Simulation summary

DFT (r2SCAN) run on B2 Hg1 O6 Zr1(01-12) (R-3, no. 148) finished: ionization potential = 7.63 eV
r²SCAN+U run on Bi2 O4 Sr1(001) (C2/m, no. 12) finished: ionization potential = 4.97 eV